{"formula": "sodium ruthenium oxide NaRuO3", "sg": "No. 166", "xc": "DFT (r2SCAN)", "calculated band gap [eV]": 0.00}
{"formula": "SrSb4O6Br2", "sg": "No. 139", "case": "+1.5% biaxial strain in the (001) plane, other dimensions held", "xc": "vdW-DF3-opt1", "calculated band gap [eV]": 0.00}
{"formula": "CsInBiH", "sg": "P3m1", "case": "+1% biaxial strain in the (0001) plane", "xc": "vdW-DF-cx", "remark": "doubtful", "calculated band gap [eV]": 0.00}
{"formula": "Ru2Al3 intermetallic", "sg": "No. 139", "case": "at 7.5 GPa", "xc": "hybrid DFT (HSE06)", "calculated band gap [eV]": 0.00}